- reaction [SbF4(H2O)]⁻ + F⁻ ⇌ [SbF5]²⁻ + H2O in aqueous solution: r2SCAN-D4/SMD//B3LYP-D4 with no outer waters (remark: the same calculation in ωB97M-V/SMD missed its lab check; the method's mean absolute error on like measurements is 8.8 log units) log K for binding at 25 °C 9.7
- the aqueous equilibrium [Co(C2H7NO)(H2O)4]²⁺ + C2H7NO ⇌ [Co(C2H7NO)2(H2O)2]²⁺ + 2 H2O, ligand, in any protonation state: ethanolamine: ωB97M-V/SMD//B3LYP-D4 with no outer waters (remark: this method missed its lab check; the method's mean absolute error on like measurements is 8.1 log units) log K for binding at 25 °C 5.8, standard reaction Gibbs energy at 25 °C -33.1 kJ/mol
- stepwise complex formation reaction [IrCl(H2O)5]²⁺ + Cl⁻ ⇌ [IrCl2(H2O)4]⁺ + H2O in aqueous medium: ωB97M-V/SMD//B3LYP-D4 with 12 explicit outer waters (remark: this method missed its lab check; the method's mean absolute error on like measurements is 1.8 log units) log K for binding at 25 °C 0.3, standard reaction Gibbs energy at 25 °C -1.8 kJ/mol
- the aqueous equilibrium [ZnCl3(H2O)]⁻ + Cl⁻ ⇌ [ZnCl4]²⁻ + H2O: r2SCAN-D4/SMD//B3LYP-D4 with no outer waters (remark: the same calculation in ωB97M-V/SMD missed its lab check; the method's mean absolute error on like measurements is 8.8 log units) log K for binding at 25 °C 5.2